According to r²SCAN with spin–orbit coupling, conduction electrons in SrAu₂GeSe₄ (I222) (remark: The undoped crystal's own electrons and holes change the coefficient by 10 μV/K or more up to 10¹⁸ per cm³ at 900 K, and the second set's often at heavier doping and lower temperature too. Those values hang on the gap, and on giving electrons and holes the same relaxation time. r2SCAN usually makes a gap too narrow. HSE06 gives these bands a gap of 1.11 eV) has a maximum power factor divided by relaxation time at 300 K of 8.3 ×10¹⁰ W/(m K² s), a maximum power factor divided by relaxation time at 600 K of 19 ×10¹⁰ W/(m K² s) and a maximum power factor divided by relaxation time at 900 K of 29 ×10¹⁰ W/(m K² s).